Simulation summary

| Compound | Space group | Case | Functional | Remark | Result |
|---|---|---|---|---|---|
| ReGa16Bi7S32 | I4 | - | r2SCAN meta-GGA | - | formation energy -0.67 eV/atom |
| Sr3Ni3Si7 | Amm2 | - | r2SCAN meta-GGA | - | formation energy -0.49 eV/atom |
| Cu$_{8}$In$_{4}$Al$_{4}$SbTe$_{15}$ | P1, no. 1 | - | HSEsol | - | magnetic moment 0.00 μB/atom |
| wurtzite CdTe | P63mc | interstitial Ag | r2SCAN+rVV10 | may include the filling of a band | binding energy of one added Ag atom -1.66 eV |
| CaSmGa | P63/mmc | - | r2SCAN meta-GGA | - | formation energy -0.51 eV/atom |
| Ti4AlCO2 | P63/mmc | - | r2SCAN meta-GGA | - | density 4.75 g/cm³; energy above competing phases 59 meV/atom; cohesive energy 6.21 eV/atom; states at Fermi level 0.54 per eV per atom |
| Ta$_{2}$Te$_{3}$ | C2/m, no. 12 | - | vdW-DF-cx | - | magnetic moment 0.00 μB/atom |
| tetragonal samarium vanadate | I4$_{1}$/amd, no. 141 | - | r2SCAN meta-GGA | - | density 5.23 g/cm³; energy above competing phases -234 meV/atom |
| HfZr$_{2}$N$_{4}$ | Cmcm, no. 63 | point defect H$_{i}$ | r2SCAN meta-GGA | may include the filling of a band | binding energy of one added H atom 0.21 eV |
| Y$_{2}$PtGe | P2$_{1}$/m, no. 11 | point defect F$_{i}$ | DFT (PBEsol) | - | binding energy of one added F atom 4.01 eV; volume that one added F atom takes up 5.0 Å³; change of the cell's net moment with one F atom added 0.00 μB |
| Nd2MgSnO6 | P21/c | - | HSE06 hybrid DFT | 4f levels left out | theoretical band gap 5.95 eV |
| Sr$_{2}$V$_{3}$O$_{9}$ | Cc, no. 9 | - | r2SCAN+U | - | density 4.23 g/cm³; energy above competing phases -6 meV/atom |
| NiMnSc$_{2}$O$_{6}$ | P2$_{1}$/c, no. 14 | - | r2SCAN+U | - | largest atomic moment 2.65 μB; magnetisation 0.59 T; lead of parallel spins over the best other order 1 meV per magnetic atom |
| Nd2ZnSi3 | Imm2 | - | r2SCAN meta-GGA | - | volume 20.6 Å³/atom |
| HgAu$_{2}$GeTe$_{3}$S | Cm, no. 8 | - | r2SCAN+rVV10 | - | theoretical band gap 0.12 eV |
| Ca$_{2}$PtO$_{4}$ | Cmmm, no. 65 | - | r2SCAN+U, scaled to measurement | - | energy of Mn²⁺'s emission from r2SCAN+U 1.95 eV |
| K4ZrO4 | P-1 | - | r2SCAN+rVV10 | - | magnetic moment 0.00 μB/atom |
| double perovskite barium zinc tungstate | - | - | HSE06 hybrid DFT | - | theoretical least direct gap 4.64 eV; density 7.68 g/cm³; energy above competing phases -4 meV/atom |
| Sr$_{5}$Ta$_{4}$O$_{15}$ | P$\bar{3}$m1, no. 164 | - | HSE06 hybrid DFT | - | magnetic moment 0.00 μB/atom |
| (010) B33 HfNi surface | - | - | r2SCAN meta-GGA | - | adsorption energy of whole NH3 in r2SCAN -1.10 eV |
| MnV$_{2}$O$_{5}$ | Cmcm, no. 63 | - | r2SCAN+U | - | bulk modulus 106 GPa |
| Ni$_{15}$BeSi$_{24}$ | P3m1, no. 156 | - | r2SCAN meta-GGA | - | formation energy -0.35 eV/atom |
| (001) ordered Mg$_{0.25}$Hg$_{0.75}$S surface | I$\bar{4}$2m, no. 121 | - | r2SCAN meta-GGA | on (001), next to Hg and S | barrier to splitting gaseous H2 in r2SCAN 1.278 eV; transition-state energy for splitting H2 in r2SCAN 1.28 eV; energy of H2's fragments side by side in r2SCAN 0.11 eV |
| beta-gallium(II) sulfide | - | scheme: MBD-FI, parts: layers | HSE06 without dispersion (on r2SCAN+rVV10's structures) | - | exfoliation energy in HSE06 without a dispersion term -2.9 meV/Å² |